[HSE06-D3(BJ)//r2SCAN+rVV10 with a CCSD(T) cluster correction] α-quartz SiO2 (10-10) slab, vicinal silanol coverage 7.6 nm⁻², etch step (*O)3Si(OH) + H2O(g) + H2O(g) → (*O)2Si(OH)2 + *OH + H2O(g) (H2O breaking the Si-O back bond, with a second H2O as the proton's relay), cell area 1.31 nm² (remark: r2SCAN+rVV10 missed its lab check on barriers; a lower path may exist): activation barrier (from the adsorbed state) = 2.55 eV, transition-state energy (relative to the separated reactants) = 1.35 eV, reverse barrier (from the adsorbed products) = 0.13 eV